Simulation summary

BaGe4O9 (barium tetragermanate) (P321) by r2SCAN (remark: without LO-TO splitting) → highest zone-center phonon 901 cm⁻¹
Ag2ScAlTe4 (I-4) by r²SCAN+rVV10 → isochoric specific heat at 298 K 0.238 J/(g K)
BiGaSeO6 (P-31c) by r2SCAN → rms displacement at 298 K (Bi, c) 0.076 Å, rms displacement at 298 K (Bi, perpendicular to c) 0.081 Å, rms displacement at 298 K (Ga, c) 0.082 Å, rms displacement at 298 K (Ga, perpendicular to c) 0.062 Å, rms displacement at 298 K (Se, c) 0.065 Å, rms displacement at 298 K (Se, perpendicular to c) 0.056 Å
trirutile cobalt antimonate, at 300 K by r²SCAN+U → frequency below which heat is carried (50%) 93 cm-1, frequency below which heat is carried (90%) 201 cm-1